DFT results

InGaAl10N10As2 in P1, +3% uniaxial strain along [100]
functional: PBEsol
computed band gap: 0.00 eV

copper monoxide (CuO) in P42/mmc, +1.5% shear, axes [001] and [100]
functional: LAK
density of states within about 0.2 eV of the Fermi energy: 0.538 states/eV per atom
average vF: 3.033 10⁵ m/s

MgLa2HfO6 in R-3
functional: r2SCAN
V/N: 13.0 Å3/atom

Sc4C3 in I-43d, -2.4% (110) biaxial strain, out-of-plane dimension fixed
functional: PBEsol
computed band gap: 0.00 eV